First-principles data

r2SCAN with HSE06 band edges run on ferroelectric LiTaO3 (space group R3c), Pd on Li's site (remark: a charge may not be stable; such peaks were too low in GaN) finished: photoluminescence peak energy for radiative recombination of a conduction-band electron with the defect in charge state +2 = 1.74 eV
r2SCAN with HSE06 band edges run on alpha-Ge, titanium on a lattice site (remark: an unsure finite-size correction; such peaks were too low in GaN; this method missed its lab check on levels) finished: luminescence band maximum for radiative capture of a hole by the defect with charge -1 = 0.53 eV
r2SCAN with HSE06 band edges + a polaron self-interaction correction run on HfZrO₄ (space group Cmmm), substitutional strontium on the hafnium site (remark: such peaks were too low in GaN) finished: photoluminescence peak energy for radiative recombination of a conduction-band electron with the defect in charge state -1 = 3.16 eV
r2SCAN with HSE06 band edges run on orthorhombic Ta₃N₅ (space group Cmcm), iron in an interstitial position (remark: a lower state may be missing; such peaks were too low in GaN) finished: luminescence band maximum for radiative capture of a hole by the defect with charge +1 = 1.13 eV
r2SCAN with HSE06 band edges run on rhombohedral LaAlO₃ (space group R3̄c), nickel in an interstitial position (remark: a lower state may be missing; such peaks were too low in GaN) finished: photoluminescence peak energy for radiative recombination of a conduction-band electron with the defect in charge state +2 = 1.57 eV
r2SCAN with HSE06 band edges run on cubic Zn₄SeS₃ (space group P4̄3m), ruthenium in an interstitial position, alloy with ordered site occupancies (remark: a lower state may be missing; such peaks were too low in GaN) finished: photoluminescence peak energy for radiative recombination of a conduction-band electron with the defect in charge state +2 = 1.29 eV
r2SCAN with HSE06 band edges run on InAlP2 (space group P-4m2), C on In's site (remark: such peaks were too low in GaN; this method missed its lab check on levels) finished: luminescence band maximum for radiative capture of a hole by the defect with charge 0 = 0.56 eV
r2SCAN with HSE06 band edges run on tetragonal ZrSiO₄ (space group I4₁/amd), tantalum in an interstitial position (remark: a lower state may be missing; an unsure finite-size correction; such peaks were too low in GaN) finished: photoluminescence peak energy for radiative recombination of a conduction-band electron with the defect in charge state +4 = 2.79 eV
r2SCAN with HSE06 band edges run on tetragonal GeSi₃ (space group P4̄m2), substitutional cerium on the germanium site, alloy with ordered site occupancies (remark: a charge may not be stable; such peaks were too low in GaN; this method missed its lab check on levels) finished: luminescence band maximum for radiative capture of a hole by the defect with charge 0 = 0.28 eV
r2SCAN+rVV10 with HSE06 band edges run on rock salt PbSe (space group Fm3̄m), substitutional iron on the lead site (remark: such peaks were too low in GaN; this method missed its lab check on levels) finished: photoluminescence peak energy for radiative recombination of a conduction-band electron with the defect in charge state +1 = 0.31 eV
r2SCAN with HSE06 band edges run on orthorhombic Si₂CN₄ (space group Aea2), substitutional rhenium on the carbon site (remark: such peaks were too low in GaN) finished: photoluminescence peak energy for radiative recombination of a conduction-band electron with the defect in charge state 0 = 2.26 eV
r2SCAN+rVV10 with HSE06 band edges run on tetragonal Al₂SbAs (space group P4̄m2), substitutional tungsten on the aluminum site, alloy with ordered site occupancies (remark: such peaks were too low in GaN) finished: luminescence band maximum for radiative capture of a hole by the defect with charge 0 = 0.71 eV